Computed values

Within HSE06, Al2GaInO6 (No. 8) (remark: doubtful: it includes the strain energy of another functional's geometry) is found to have an enthalpy of mixing ΔH$_{mix}$ from the Cm end members GaAlO$_3$ and InAlO$_3$ of 58.96 meV per atom.